DFT results

crystal	space group	case	functional	ratio of the best axis's peak power factor with electrons at 600 K to the worst axis's at that doping	complexity factor with 10²¹ holes per cm³ at 600 K	ratio of the best axis's peak power factor with holes at 600 K to the worst axis's at that doping
rutile SnO2	P42/mnm	temperature: 600, doping: 21	DFT-r2SCAN	1.2	0.8	1.1